Computed values

YGaN2 (P4/mmm) by DFT (PBE) -> lowest ω_opt(Γ) (< 0 if imaginary) -258.0 cm⁻¹
ordered In0.5Ga0.5S (P-6m2, #187), uniaxial strain ε = +1.5% along [0001] by PBE+D3(BJ) -> lowest ω_opt(Γ) (< 0 if imaginary) 24.08 cm⁻¹
CaTiO3 (R-3) by DFT (PBE) -> lowest ω_opt(Γ) (< 0 if imaginary) 180.9 cm⁻¹, mean electronic dielectric constant ε∞ 4.675, mean long-wavelength refractive index 2.162, refractive index difference ne − no -0.255 [measured: CaTiO3 (Pnma): electronic permittivity 6 (square of refractive index), refractive index 2.35 (average over directions); CaTiO3 (perovskite, orthorhombic, Pnma): size of the birefringence 0.002 (single crystal, at 589 nm)]
copper lead tin selenide Cu2PbSnSe4 (I-4, #82) by PET-OMat-S+D3(BJ) (machine-learned potential) -> lowest ω_opt(Γ) (< 0 if imaginary) 17.56 cm⁻¹
antifluorite Na2S (Fm-3m) by DFT (PBE) -> lowest ω_opt(Γ) (< 0 if imaginary) 184.3 cm⁻¹
KLiNb2O6 (R32) by SevenNet-l3i5 (machine-learned potential) -> lowest ω_opt(Γ) (< 0 if imaginary) -213.4 cm⁻¹
trigonal Te (P3121), +1.2% uniaxial strain along [1-100] by DFT (PBE) -> lowest ω_opt(Γ) (< 0 if imaginary) 80.58 cm⁻¹
WMoS2Se2 (P-6m2, #187), ε_biax = -3.6% in the (0001) plane by rev-vdW-DF2 -> lowest ω_opt(Γ) (< 0 if imaginary) 26.33 cm⁻¹
Si2GeO6 (C2, #5), ε_biax = -1.6% in the (010) plane by DFT (PBE) -> lowest ω_opt(Γ) (< 0 if imaginary) 116.9 cm⁻¹
ordered Sn0.5Si0.5C (P-4m2, #115) by MACE-MPA-0 (machine-learned potential) -> lowest ω_opt(Γ) (< 0 if imaginary) 199.2 cm⁻¹
TaGa3 intermetallic (I4/mmm, #139) by PET-MAD-S 1.6 (machine-learned potential) -> lowest ω_opt(Γ) (< 0 if imaginary) 100.1 cm⁻¹
bismuth sulfide, 2D sheet, biaxial strain ε∥ = +2% by DFT (r2SCAN) -> lowest ω_opt(Γ) (< 0 if imaginary) 27.17 cm⁻¹
Mg2PdZn intermetallic (P4/mmm, #123), uniaxial [001] strain of +1%, laterally clamped by PET-OMat-S (machine-learned potential) -> lowest ω_opt(Γ) (< 0 if imaginary) 95.09 cm⁻¹
ordered Sn0.5Si0.5O2 (Cmmm, #65) by DFT (PBE) -> lowest ω_opt(Γ) (< 0 if imaginary) 141.3 cm⁻¹
ordered Cd0.5Zn0.5S (P3m1, #156) by PET-OMAD-S+D3(BJ) (machine-learned potential) -> lowest ω_opt(Γ) (< 0 if imaginary) 49.53 cm⁻¹
ordered HgSe0.5Te0.5 (R3m, #160) by DFT (r2SCAN) -> lowest ω_opt(Γ) (< 0 if imaginary) 17.17 cm⁻¹